First-principles data

We ran DFT (PBEsol) on trigonal InSc2Y3N6 (P3m1) (remark: doubtful) and found that its static relative permittivity is 64.5.

We ran hybrid DFT (HSE06) on trigonal Ti2HfBa3O9 (P-3m1) and found that its volume per atom is 13.2 Å3/atom.

We ran PBEsol0 on rhombohedral Ba4N2FBr (R-3m) and found that its theoretical Eg (direct) is 2.506 eV, its isotropic shear modulus μ (Hill approximation) is 23.03 GPa, its polycrystalline Young's modulus (Hill) is 59.87 GPa, its C11 is 82.29 GPa, its C12 is 34.86 GPa and its C13 is 33.64 GPa.

When tetragonal NbTiHfGe (P4mm) is calculated with DFT (PBEsol), the C13 is 103.6 GPa, the C33 is 225.6 GPa, the C44 is 74.30 GPa, the ν (Hill average) is 0.334, the longitudinal wave velocity of the polycrystalline aggregate is 4.743 km/s and the aggregate shear-wave velocity VS is 2.366 km/s.

We ran MACE-MPA-0 (machine-learned potential) on tetragonal ScYSi (P4/nmm) and found that its volume per atom is 22.7 Å3/atom.

We ran AM05 on monoclinic BAl6Sb3As4 (C2/m) and found that its density of states N(E) averaged over approximately EF ± 0.4 eV is 0.378 states/eV per atom.

When vacancy-ordered double perovskite cesium hexachloroplumbate(IV) (at the lattice parameters of Cs2GeCl6) is calculated with MS2, the theoretical Eg (direct) is 1.973 eV.

We ran hybrid DFT (HSE06) on tetragonal Sr2FrF5 (I4/mmm) and found that its theoretical Eg (direct) is 7.619 eV.

We ran DFT (PBEsol) on Rb2MgZnF6 (Fm-3m) and found that its B0 is 76 GPa.

When HgMg4Se2Te3 (R3m) is calculated with mBEEF, the theoretical VBM–CBM gap is 1.13 eV.

We ran DFT-LDA on monoclinic ordered Rb0.25K0.5Na0.25Br (P2/m) and found that its ΔEf is -1.91 eV per atom.

When scheelite-type lutetium arsenate (at the lattice parameters of LuVO4) is calculated with DFT (r2SCAN), the nearest-neighbor distance averaged over all atoms is 1.802 Å and the mean bond length between the As site and its 4 nearest neighbours is 1.703 Å.

We ran RPA@r2SCAN on rhombohedral ScCsSe2 (R3m) and found that its ΔEf is -1.82 eV per atom.

When hexagonal ScRbS2 (P6_3/mmc) is calculated with WC, the theoretical VBM–CBM gap is 1.72 eV.

We ran DFT (PBEsol) on cubic Sn6SiO8 (F-43m) (applied [110]–[001] shear of +3.38%) (remark: without LO-TO splitting) and found that its highest-frequency Γ mode without LO–TO splitting is 830 1/cm.

We ran DFT (PBEsol) on tetragonal HgRbCsGeSe4 (I-4) and found that its conduction-band effective mass is 0.29 m_e.

We ran LC-ωPBE on Ba4Ge3O10 (I4/mmm) and found that its theoretical Eg (direct) is 7.723 eV.

When tetragonal ordered NaIn0.5Ga0.5Te2 (I-4) is calculated with DFT (r2SCAN), the harmonic average of the effective mass of holes over crystal directions is 0.456 m_e.

We ran HISS on tetragonal NbZrAs (I4/mmm) ((001) biaxial strain, ε = +1.6%) and found that its theoretical VBM–CBM gap is 0.00 eV.

We ran DFT (PBEsol) on Y2SH4 (R-3m) and found that its softest optical mode frequency at q = 0 (negative if unstable) is 116.8 1/cm.

We ran DFT-LDA on monoclinic InScSb2Se2Te4 (Pm) (remark: doubtful: it includes the strain energy of another functional's geometry) and found that its ΔEf is -0.49 eV per atom.

When tetragonal InLuY2O (P4/mmm) (at 15 GPa) is calculated with MACE-MPA-0 (machine-learned potential) (remark: without LO-TO splitting), the highest-frequency Γ mode without LO–TO splitting is 438 1/cm.

We ran GW (G0W0@r2SCAN) on rhombohedral SnMgCl6 (R-3) and found that its theoretical VBM–CBM gap is 4.82 eV.

We ran DFT (r2SCAN) on trigonal WHfCrN3 (P3m1) and found that its ΔEf is -0.72 eV per atom.

We ran DFT (PBEsol) on tetragonal CdBeGeTe4 (I-4) and found that its conduction-band effective mass is 0.30 m_e.

When monoclinic K3BAs2 (C2/c) is calculated with r2SCAN+D3(BJ)-ATM, the theoretical VBM–CBM gap is 1.87 eV.

We ran DFT (r2SCAN) on rhombohedral Al5In2P4As3 (R3m) and found that its conduction-band effective mass is 0.35 m_e.

When trigonal Al2Mg2S3Te2 (P-3m1) is calculated with DFT-LDA, the theoretical VBM–CBM gap is 2.14 eV.

We ran hybrid DFT (HSE06) on cubic TaZr3N (Pm-3m) and found that its softest optical mode frequency at q = 0 (negative if unstable) is 124.8 1/cm.

When SrLaPt2As2 (P-3m1) is calculated with DFT (PBEsol), the electron-phonon resistivity at 300 K is 24.8 micro-ohm cm.

We ran DFT (r2SCAN) on rhombohedral ordered Mg0.5Cd0.5O (R3m) ((0001) biaxial strain, ε = +2.4%) and found that its energy relative to the unstrained structure is 8.172 meV/atom and its average of the two in-plane principal stresses (tension taken as positive) is 3.945 GPa.

We ran DFT (r2SCAN) on In2P2S2Te5Se (P1) (-0.5% uniaxial strain along [010]) and found that its volume per atom is 32.7 Å3/atom.